Calculated properties

thermal ALD of TiSi2 on Si-terminated C49-TiSi2(021) (axes a < c < b) from Ti(N(CH3)2)2Cl2, then SiCl4, then H2, doses: 10 Pa for 2 s then 100 Pa for 10 s then 100 Pa for 10 s, with 5 s purges
functional: a mean-field microkinetic model on optB88-vdW//rev-vdW-DF2 (worse than guessing on published processes)
remark: this model missed its lab check; growth from the precursor alone may be false; the model has no sink for the precursor's carbon, so any that stays limits growth; no growth of TiSi2, with solid TiN favoured; that may be false, as this functional puts deposition too far uphill
net growth per cycle (GPC) of Si at 100 °C: 0.00 atoms/nm²
net growth per cycle (GPC) of Ti at 100 °C: 0.00 atoms/nm²
net growth per cycle (GPC) of Si at 200 °C: 0.0090 atoms/nm²
net growth per cycle (GPC) of Ti at 200 °C: 0.0091 atoms/nm²